First-principles data

Formula; Case; Functional; Work function φ [eV]
Ta4Co5; (100) film, about 12 Å thick ({110} on the underlying cubic axes), with Rh for the outermost Co; r2SCAN; 4.23